Computed values

Q: What does HSE06 give for IrPtCo6Ni2 in Pm?
A: The formation energy is -0.17 eV per atom.

Task: estimate the PET-MAD-S 1.6 (machine-learned potential) result for RbK3ZnP2 in R3m.
Answer: formation energy -0.53 eV per atom

Task: estimate the PBEsol result for CaY2Au2ZnIn3 in Imm2.
Answer: formation energy -0.68 eV per atom

Task: estimate the PBEsol result for IrCo in R3m (remark: not the ground state).
Answer: formation energy 0.07 eV per atom